Simulation summary

orthorhombic (Pca2_1) ZrO2(001) ferroelectric capacitor with W(110) electrodes at zero bias, 8 cation planes thick, bcc W strained to fit the film, abrupt single-domain model, polarization counted from cubic fluorite, with 1/2 N added for each outermost cation at its top interface, polarized toward the top interface by LDA on r²SCAN+rVV10 geometries (remark: the same calculation in HSE06 missed its lab check) → electron barrier (interface that the polarization points away from) 1.24 eV, electron barrier (interface that the polarization points toward) 1.19 eV, hole barrier (interface that the polarization points away from) 2.58 eV, hole barrier (interface that the polarization points toward) 2.63 eV
orthorhombic (Pca2_1) Hf0.5Zr0.5O2(001) ferroelectric capacitor with Mo(110) electrodes at zero bias, 8 cation planes thick, ordered alloy, bcc Mo strained to fit the film, abrupt single-domain model, polarization counted from cubic fluorite, with W in place of all the outermost cations and 1 O added for each outermost cation at its top interface, polarized toward the top interface by PBEsol on r²SCAN+rVV10 geometries (remark: the same calculation in HSE06 missed its lab check) → electron barrier (interface that the polarization points toward) 1.31 eV
short-circuited RuO2(100)/Hf0.5Zr0.5O2(001)/RuO2(100) capacitor with a polar Pca2_1 film and O-terminated electrodes, 8 cation planes thick, ordered alloy, rutile RuO2 strained to fit the film, abrupt single-domain model, polarization counted from cubic fluorite, with 1 O added for each outermost cation at its top interface, polarized away from the top interface by spin-polarized r²SCAN+rVV10 on geometries relaxed without spin (remark: the same calculation in HSE06 missed its lab check; sensitive to spin) → electron barrier (interface that the polarization points away from) 3.92 eV, electron barrier (interface that the polarization points toward) 1.98 eV, hole barrier (interface that the polarization points away from) 0.68 eV, hole barrier (interface that the polarization points toward) 2.63 eV
a shorted capacitor of polar (Pca21) Hf0.5Zr0.5O2 (001) between CoAl(110) electrodes, 8 cation planes thick, ordered alloy, CsCl-type CoAl strained to fit the film, abrupt single-domain model, polarization counted from cubic fluorite by RPBE on r²SCAN+rVV10 geometries (remark: the same calculation in HSE06 missed its lab check; the electrode is strained by up to 6.9%; sensitive to spin) → electron barrier (interface that the polarization points away from) 1.11 eV, electron barrier (interface that the polarization points toward) 2.22 eV, hole barrier (interface that the polarization points toward) 1.95 eV
short-circuited TiN(111)/Hf0.5Zr0.5O2(001)/TiN(111) capacitor with a polar Pca2_1 film and Ti-terminated electrodes, N = 8 cation planes, ordered alloy, strained rock-salt TiN fitted to the film, atomically sharp single-domain model, polarization referenced to cubic fluorite, Ru replacing the electrode metal in the plane touching the top interface, polarization directed toward the top interface by PBEsol on r²SCAN+rVV10 geometries (remark: the same calculation in HSE06 missed its lab check) → electron barrier (interface that the polarization points away from) 0.94 eV, electron barrier (interface that the polarization points toward) 2.39 eV, hole barrier (interface that the polarization points away from) 3.16 eV, hole barrier (interface that the polarization points toward) 1.71 eV
a shorted capacitor of wurtzite AlN (0001) between Ru(0001) electrodes, 8 cation planes thick, hcp Ru strained to fit the film, abrupt single-domain model, with 1/3 N removed for each outermost cation at its top interface, polarized away from the top interface by TASK on r²SCAN+rVV10 geometries (remark: the same calculation in HSE06 missed its lab check) → electron barrier (interface that the polarization points away from) 3.15 eV, electron barrier (interface that the polarization points toward) 3.99 eV, hole barrier (interface that the polarization points away from) 2.88 eV, hole barrier (interface that the polarization points toward) 2.04 eV
MFM capacitor at 0 V (ferroelectric: Pca21 Hf0.5Zr0.5O2 (111), both electrodes: Ir (111)), 6 cation planes thick, ordered alloy, fcc Ir strained to fit the film, abrupt single-domain model, polarization counted from cubic fluorite, with 1/2 O added and 1/2 H added for each outermost cation at its top interface, polarized toward the top interface by TASK on r²SCAN+rVV10 geometries (remark: the same calculation in HSE06 missed its lab check) → electron barrier (interface that the polarization points away from) 2.69 eV, electron barrier (interface that the polarization points toward) 3.45 eV, hole barrier (interface that the polarization points away from) 2.64 eV, hole barrier (interface that the polarization points toward) 1.88 eV
orthorhombic (Pca2_1) ZrO2(001) ferroelectric capacitor with Mo(110) electrodes at zero bias, 8 cation planes thick, bcc Mo strained to fit the film, abrupt single-domain model, polarization counted from cubic fluorite, with 1/2 H added for each outermost cation at its top interface, polarized toward the top interface by PBEsol on r²SCAN+rVV10 geometries (remark: the same calculation in HSE06 missed its lab check) → electron barrier (interface that the polarization points away from) 1.18 eV, electron barrier (interface that the polarization points toward) 1.11 eV, hole barrier (interface that the polarization points away from) 2.67 eV, hole barrier (interface that the polarization points toward) 2.74 eV